crystal	system	theory	remark	mean energy of the Ce f level in the conduction band (above the valence band edge) [eV]	bottom of the Ce f level in the conduction band (above the valence band edge) [eV]	top of the Ce f level in the conduction band (above the valence band edge) [eV]	filling of the Ce f level in the conduction band [%]	share on Ce of the Ce f level in the conduction band [%]
SnO2 (P42/mnm) with Ce on 4.17% of the Sn sites (1.1×10²¹ cm⁻³)	periodic array of neutral dopants, at the undoped r2SCAN lattice, no spin-orbit coupling	TASK on r2SCAN geometries	not checked against measurements	3.08	2.67	3.7	0.0	94